Calculated properties

Q: What does HSE give for Ca₂Sr₂SiGe (Imma) (-3% biaxial strain in the (001) plane)?
A: The calculated Eg is 0.6 eV.

Q: What does GGA-PBEsol give for PbCu₃ (I4/mmm)?
A: The calculated Eg is 0.0 eV.

Task: estimate the TPSSh result for double perovskite strontium aluminum tantalate (-1% uniaxial strain along [110]).
Answer: calculated Eg 4.5 eV

Task: estimate the TASK result for AlAu₆Co (P4/mmm) (remark: not the ground state).
Answer: calculated Eg 0.0 eV

Q: What does r²SCAN give for rock-salt CdS (Fm-3m)?
A: The calculated Eg is 0.6 eV.
Experiment gives CdS (phase not stated) a band gap of 2.42 eV (direct, bulk).

Task: estimate the HSE12 result for V₂TeSe₆ (P3̄1m) (on the lattice of Sn2TeSe6).
Answer: calculated Eg 0.0 eV

Q: What does r²SCAN give for Mn₄Mg₂Se₄TeS (Cm)?
A: The calculated Eg is 1.0 eV.

Task: estimate the r²SCAN result for VNiLa₂O₆ (R3̄) (at 3 GPa) (remark: doubtful: the run may have ended in a false, metastable or unconverged electronic or spin state).
Answer: calculated Eg 0.0 eV

Task: estimate the HSE result for Cr₄GeC₂As (P6̄m2).
Answer: calculated Eg 0.0 eV

Task: estimate the SG4 result for beta-Mn-type Al₂Mo₃C (-0.8% uniaxial strain along [111]).
Answer: calculated Eg 0.0 eV
In the lab, unstrained Al2Mo3C (β-Mn type, P4332) shows a band gap of 0 eV (a metal, no gap).

Q: What does AM05 give for PbAg₂SiO₄ (I4̄) (at 8 GPa)?
A: The calculated Eg is 1.4 eV.

Task: estimate the r2SCAN+rVV10 result for Al₄RuNi₂ (R3m).
Answer: calculated Eg 0.0 eV

Task: estimate the HSE result for Pd3Al (I4/mmm).
Answer: calculated Eg 0.0 eV

Task: estimate the HISS result for CaNiCoC2 (I-4m2).
Answer: calculated Eg 0.0 eV

Q: What does mBEEF give for TiLa₂MgO₆ (R3̄)?
A: The calculated Eg is 3.8 eV.

Task: estimate the HSE06+D3(BJ) result for C₂₄H₁₂Cl₄N₄O₂S₈ (P1̄) (at 2 GPa).
Answer: calculated Eg 0.0 eV